We ran PBEsol+D3(BJ) on a substitutional Cd impurity at the Al site in Ag$_{2}$Zn$_{3}$Al$_{2}$ in C2/m, monoclinic (1 in 8) (remark: doubtful: it includes the strain energy of another functional's geometry) and found that its substitution energy is 0.1 eV.

When Ca$_{2}$Ni$_{2}$Zn in Immm, orthorhombic is calculated with HSE03, the calculated band-gap energy is 0.0 eV.

We ran r2SCAN+SOC on As substituting for N in Ti2ZnN in P63/mmc (1 in 8) (remark: doubtful: it includes the strain energy of another functional's geometry) and found that its substitution energy is 5.3 eV.

When Ga3Al5As6Sb2 in R3m is calculated with DFT-PBEsol, the enthalpy of formation is -0.3 eV atom⁻¹.